Simulation summary

| crystal | space group | system | observed | method | remark | result |
|---|---|---|---|---|---|---|
| La₂Cr₂O₃S₂ | I4/mmm | - | - | WC | not the ground state | average DOS within approximately ±0.2 eV of the Fermi level 0.345 states/eV per atom; spin polarization around the Fermi energy 75.99 %; largest on-site spin moment 3.507 μ_B |
| AgInGe2O6 | R3 | - | - | PBEsol | - | average DOS within approximately ±0.2 eV of the Fermi level 0.277 states/eV per atom; G_H 79.72 GPa; Young's modulus (Voigt–Reuss–Hill average) 206.2 GPa; elastic stiffness constant C11 326.3 GPa; elastic stiffness constant C12 150.9 GPa; elastic stiffness constant C13 86.11 GPa |
| ordered In₀.₄Ga₀.₄Al₀.₂Sb | I4̄m2 | - | - | PBEsol | without LO-TO splitting | maximum zone-center phonon frequency (no LO-TO splitting) 315 cm-1 |
| intermetallic Ni₃PdTl₈ | Pm3̄m | - | - | SCAN | doubtful | average DOS within approximately ±0.4 eV of the Fermi level 0.517 states/eV per atom |
| intermetallic Y₃Ag₂Al | P4/mmm | - | - | r2SCAN+SOC | - | average DOS within approximately ±0.4 eV of the Fermi level 0.595 states/eV per atom |
| ordered In₀.₂₅Ga₀.₂₅Al₀.₅As₀.₂₅P₀.₂₅Sb₀.₅ | P1 | - | - | LDA | doubtful: it includes the strain energy of another functional's geometry | ΔE_mix vs. P2 InGaAl₂P₂Sb₂ and P2 InGaAl₂As₂Sb₂ 0.912 meV/atom |
| B₂NP | R3m | - | - | GFN1-xTB (tight binding) | - | bulk modulus B_0 220 GPa |
| SrAuO2 | C2/m | - | - | PET-OMAD-S (machine-learned potential) | - | bulk modulus B_0 89 GPa |
| barium magnesium fluoride (Ba₂MgF₆) | I4/mmm | - | - | PET-MAD-S 1.6+D3(BJ) (machine-learned potential) | - | lowest optical phonon frequency at Γ (imaginary shown as negative) 84.34 cm-1 |
| PtAg3 | Pm-3m | - | - | PBEsol+SOC | - | V/N 16.1 Å³/atom |
| ordered Sn₀.₅GeSi₁.₅N₄ | R3̄m | - | - | HSE06 | - | calculated minimum direct band gap 3.445 eV |
| magnesium yttrium hafnium oxide (MgY₂HfO₆) | R3̄ | - | - | r2SCAN | without LO-TO splitting | maximum zone-center phonon frequency (no LO-TO splitting) 710 cm-1 |
| L12 TaRh₃ | - | under uniaxial strain of -2.4% in the [001] direction | - | HSE06 | - | lowest optical phonon frequency at Γ (imaginary shown as negative) 126.2 cm-1 |
| HgI2 | Cmc21 | - | band gap = 2.39 eV (β) | M11-L | - | calculated E_g 3.18 eV |
| Sn2Ge3 | R3m | - | - | BEEF-vdW | - | average DOS within approximately ±0.4 eV of the Fermi level 0.104 states/eV per atom |
| Cs2K2AgAuSb2 | P-1 | - | - | PBEsol | - | isotropic aggregate V_P 2.394 km s⁻¹; speed of sound (shear waves, polycrystal) 1.284 km s⁻¹; elastic Debye temperature θ_D 129.1 K |